Si0.5Ge0.5(100)-(2×1), with one Cl on each dimer atom, Ru atom (bonded to 4 O) of intact adsorbed RuO4, coverage 0.82 per nm²
functional: HSE06 ΔSCF on r²SCAN+rVV10 geometries
remark: not checked against measurements; one random arrangement of the alloy; at best metastable, as a reacted form is lower; a bond of the surface opens; less sure, as electrons probably drifted into a level that the hole pulls down; less sure for a transition metal in a compound
core-level Ru 3d5/2 binding-energy shift (relative to Ru bonded to 4 O in gaseous RuO4): -5.90 eV